DFT results

When Sr$_{2}$AgZn$_{3}$Sn$_{4}$ (space group P$\bar{4}$m2) is calculated with DFT (r2SCAN), the second-order elastic constant C$_{44}$ is 14.4 GPa.